Simulation summary

Compound	System	Functional	Remark	Result
gaseous CrOCl4	name: tetrachlorooxochromium	PBE0-D3(BJ)//ωB97X-D3(BJ)	not checked against measurements; the double hybrid and the other functionals disagree; not a one-electron transition, so may not be a spectrum's first strong band	E(neutral) − E(anion) with both at the neutral equilibrium geometry 4.10 eV
gaseous RhI(CO)2	name: dicarbonyliodorhodium	PBE0-D3(BJ)//ωB97X-D3(BJ)	not checked against measurements; probably a little low, as the bonds to iodine come out too short	E(neutral) − E(anion) with both at the neutral equilibrium geometry 1.90 eV; vertical detachment energy (VDE) of the anion 2.82 eV
gaseous PdI2	name: palladium diiodide	B2GP-PLYP-D3(BJ)//ωB97X-D3(BJ)	not checked against measurements; probably a little low, as the bonds to iodine come out too short	E(neutral) − E(anion) with both at the neutral equilibrium geometry 2.24 eV; vertical detachment energy (VDE) of the anion 4.10 eV
gaseous CuF(dmap)	name: (1-dimethylamino-2-propoxo)fluorocopper	ωB97M-V//ωB97X-D3(BJ)	not checked against measurements; the double hybrid and the other functionals disagree	E(neutral) − E(anion) with both at the neutral equilibrium geometry 1.13 eV; vertical detachment energy (VDE) of the anion 2.55 eV